We ran PBEsol on neutral antisite gallium on the magnesium sublattice (GaMg) (next to 3 Ga, 4 Mg and 4 Pt) in Mg4Pt2GaSi (space group P-6m2) (32-atom cell) and found that its density of states within about 0.4 eV of the Fermi level is 0.209 states/eV per atom. When the Li2AcBS4 (100) surface (space group I-42m) (6.3 Å film) is calculated with HSE06, the theoretical band gap is 2.9 eV. We ran LDA+U on substitutional tantalum on the nickel site (TaNi) in 2H-barium nickelate (1 in 6) and found that its net spin moment of the cell is 1 μB and its largest spin moment on one atom is 0.902 μB. When Fe2Co3Ni3 (space group P-1) is calculated with r2SCAN, the volume is 11 Å³/atom. We ran LDA on a neutral vacant indium site (VIn) in In2GaAlP4 (space group Amm2) (32-atom cell, from the pure elements) (remark: doubtful: it includes the strain energy of another functional's geometry) and found that its formation energy is 4.5 eV. When Se substituting for Te in Zr6RuTe2 (space group P31m) (1 in 6) is calculated with r2SCAN, the density of states within about 0.4 eV of the Fermi level is 0.728 states/eV per atom. When the (110) surface of AuZn4Ga (space group P4/mmm) (7.3 Å film) is calculated with r2SCAN, the work function is 4.4 eV. When substitutional copper on the tin site (CuSn) (7-fold site) in Ru3Sn7 (space group Im-3m) (1 in 28) is calculated with optB88-vdW (remark: doubtful: it includes the strain energy of another functional's geometry), the substitution energy is 1.8 eV. We ran HSE06 on the Y4ZnGa3 (010) surface (space group Imm2) (8.6 Å film) and found that its density of states within about 0.2 eV of the Fermi level is 0.717 states/eV per atom. We ran HSE06+D3(BJ) on substitutional arsenic on the sulfur site (As(S)) (site 4 of 4) in V2TaMoS8 (space group Pmm2) (1 in 16) and found that its density of states within about 0.4 eV of the Fermi level is 0.144 states/eV per atom, its spin polarisation near the Fermi level is 36.98 %, its net spin moment of the cell is 2.998 μB and its largest spin moment on one atom is 1.261 μB. We ran r2SCAN on the Ti2CoNiSi2 (010) surface (space group Pmc2_1) (6.9 Å film) and found that its surface energy is 2.7 J/m2. We ran GAM on Ta5Nb3Mn4In4 (space group I4mm) (remark: doubtful: it includes the strain energy of another functional's geometry) and found that its energy of mixing from Nb2MnIn and Ta2MnIn in the P4/mmm structure is 0.145 meV/atom. When Au8CdCu5Zn2 (space group P-1) (middle pair) is calculated with PBEsol, the density of states within about 0.4 eV of the Fermi level is 0.305 states/eV per atom. When a neutral Zr-on-Hf antisite (site 4 of 4) in Hf4ZrS8Te2 (space group P3m1) (45-atom cell) is calculated with rev-vdW-DF2 (remark: doubtful), the density of states within about 0.4 eV of the Fermi level is 0.242 states/eV per atom. We ran HSE06 on substitutional germanium on the gallium site (GeGa) (site 2 of 2) in Ag2CdZn3Ga2S8 (space group P1) (1 in 4) and found that its lattice constant a is 6.504 Å, its lattice constant b is 6.733 Å, its lattice constant c is 7.946 Å, its mean distance from the doped site to its 4 nearest neighbours is 2.393 Å and its change in volume per atom is 1.002 %. We ran r2SCAN on substitutional titanium on the magnesium site (TiMg) in pyrite-type magnesium peroxide (1 in 16) and found that its substitution energy is 0.5 eV.